The initial uptake of tricarbonyl(2,3-dimethylbutadiene)ruthenium with no inhibitor on bare TiC(100) versus methylated amorphous SiO2 (a model of SiOCH), with 2.8 Si-CH3 and 1.4 OH per nm² (precursor at 10 Pa) was studied in transition-state theory on rev-vdW-DF2//r2SCAN+rVV10 (no better than guessing on published processes) (remark: this method missed its lab check on sticking probabilities; first steps on ideal surfaces, not a film's selectivity; one patch of a glass that a learned potential made; the limits are for a further step that takes 1 s or no time; the slab may have a lower form; this approach missed its lab check on selectivity; uptake on SiOCH may be too low; uptake on TiC(100) may be too high), where its lower limit of log10 of the uptake rate on TiC(100) over that on SiOCH (250 °C) equals 10.5, its lower limit of log10 of the uptake rate on TiC(100) over that on SiOCH (350 °C) equals 6.8, its upper limit of log10 of the uptake rate on TiC(100) over that on SiOCH (250 °C) equals 14.6 and its upper limit of log10 of the uptake rate on TiC(100) over that on SiOCH (350 °C) equals 12.7.